First-principles data

We ran r2SCAN on ordered In<sub>0.6</sub>Al<sub>0.4</sub>As [R3m] (remark: without LO-TO splitting) and found that its highest-frequency Γ mode without LO–TO splitting is 367 cm^-1.
We ran PBEsol on KCsMg2As2 [P4mm] (remark: without LO-TO splitting) and found that its highest-frequency Γ mode without LO–TO splitting is 289 cm^-1.
We ran r2SCAN on Al<sub>2</sub>TeSe<sub>4</sub> [I4/m] (under 1 GPa) (remark: without LO-TO splitting) and found that its highest-frequency Γ mode without LO–TO splitting is 422 cm^-1.
When PbSi6C2Ge5 [R3m] is calculated with MACE-MPA-0 (machine-learned potential) (remark: without LO-TO splitting), the highest-frequency Γ mode without LO–TO splitting is 619 cm^-1.
We ran PBEsol on MoSi2-type PdTi<sub>2</sub> (remark: without LO-TO splitting) and found that its highest-frequency Γ mode without LO–TO splitting is 316 cm^-1.
When In<sub>3</sub>BP<sub>3</sub>As [Amm2] is calculated with PBEsol (remark: without LO-TO splitting), the highest-frequency Γ mode without LO–TO splitting is 603 cm^-1.
When the Zr-Co-Zn compound ZrCo<sub>2</sub>Zn [Fm-3m] is calculated with r2SCAN (remark: without LO-TO splitting), the highest-frequency Γ mode without LO–TO splitting is 245 cm^-1.
We ran PET-OMAD-S (machine-learned potential) on NbSi<sub>3</sub>C<sub>4</sub> [R3m] (remark: without LO-TO splitting) and found that its highest-frequency Γ mode without LO–TO splitting is 837 cm^-1.
When VW<sub>2</sub>Si<sub>2</sub>Ge [Cmmm] is calculated with PBEsol (remark: without LO-TO splitting), the highest-frequency Γ mode without LO–TO splitting is 417 cm^-1.
We ran PBEsol on Sr2Ir2GaSi [P4mm] (remark: without LO-TO splitting) and found that its highest-frequency Γ mode without LO–TO splitting is 358 cm^-1.
When Ta2Ge [I4/mmm] (on the lattice of Ta2Sn) is calculated with HSE06 (remark: without LO-TO splitting), the highest-frequency Γ mode without LO–TO splitting is 155 cm^-1.
When CdSiBi<sub>2</sub> [I-42d] is calculated with PET-OMat-S (machine-learned potential) (remark: without LO-TO splitting), the highest-frequency Γ mode without LO–TO splitting is 280 cm^-1.
When Ga<sub>5</sub>AlN<sub>6</sub> (gallium aluminum nitride) [Cmmm] (biaxially strained by +2% in the (001) plane, cell otherwise fixed) is calculated with r2SCAN (remark: without LO-TO splitting), the highest-frequency Γ mode without LO–TO splitting is 617 cm^-1.
We ran MACE-MPA-0 (machine-learned potential) on Ag<sub>2</sub>NiSi (silver nickel silicide) [P6<sub>3</sub>/mmc] (remark: without LO-TO splitting) and found that its highest-frequency Γ mode without LO–TO splitting is 286 cm^-1.
We ran PBEsol on HfZr3Hg2 [P4mm] (on the lattice of HfZr3Pt2) (remark: without LO-TO splitting) and found that its highest-frequency Γ mode without LO–TO splitting is 234 cm^-1.
We ran PBEsol on Bi<sub>2</sub>O<sub>2</sub>Se [I4/mmm] (under 10 GPa) (remark: without LO-TO splitting) and found that its highest-frequency Γ mode without LO–TO splitting is 480 cm^-1.